CeEuAgSi3 (Fmmm) by r²SCAN → first-neighbor distance r(Si–Si) 2.34 angstrom, Ag–Si nearest-neighbor distance 2.47 angstrom, Ce–Si nearest-neighbor distance 3.15 angstrom, Eu–Ag nearest-neighbor distance 3.24 angstrom
VCoRuPt (Pmmm) by r²SCAN → Co–Pt nearest-neighbor distance 2.63 angstrom, V–Ru nearest-neighbor distance 2.63 angstrom
La3Zn2Al4 (C2/m) by r²SCAN → Zn–Al nearest-neighbor distance 2.60 angstrom, La–Zn nearest-neighbor distance 3.22 angstrom, La–Al nearest-neighbor distance 3.23 angstrom
CsNpNbO6 (Imma) by r²SCAN → Nb–O nearest-neighbor distance 1.95 angstrom, Np–O nearest-neighbor distance 2.04 angstrom, Cs–O nearest-neighbor distance 3.32 angstrom
Na3CeF8 (Pm-3m) by r²SCAN → Ce–F nearest-neighbor distance 2.26 angstrom, Na–F nearest-neighbor distance 2.39 angstrom
CsAcMo2O8 (P-3m1) by r²SCAN → Mo–O nearest-neighbor distance 1.72 angstrom, Ac–O nearest-neighbor distance 2.49 angstrom, Cs–O nearest-neighbor distance 3.26 angstrom
CuGa2SeS3 (P1) by r²SCAN → Cu–S nearest-neighbor distance 2.27 angstrom, Ga–S nearest-neighbor distance 2.28 angstrom, Cu–Se nearest-neighbor distance 2.40 angstrom
PdIn6 (P4/mmm) by r²SCAN → Pd–In nearest-neighbor distance 2.79 angstrom, first-neighbor distance r(In–In) 3.18 angstrom
RbAgPuBr6 (P-31c) by r²SCAN+U → Pu–Br nearest-neighbor distance 2.78 angstrom, Ag–Br nearest-neighbor distance 2.88 angstrom, Rb–Br nearest-neighbor distance 3.44 angstrom
CsCeSn2Br8 (P-1) by r²SCAN+U → Sn–Br nearest-neighbor distance 2.65 angstrom, Ce–Br nearest-neighbor distance 2.89 angstrom, Cs–Br nearest-neighbor distance 3.54 angstrom
NbNi2Pd (Pmmn) by r²SCAN → Ni–Pd nearest-neighbor distance 2.58 angstrom, Nb–Ni nearest-neighbor distance 2.60 angstrom
SrNiC (P4/nmm) by r²SCAN+rVV10 → Ni–C nearest-neighbor distance 1.98 angstrom, Sr–C nearest-neighbor distance 2.91 angstrom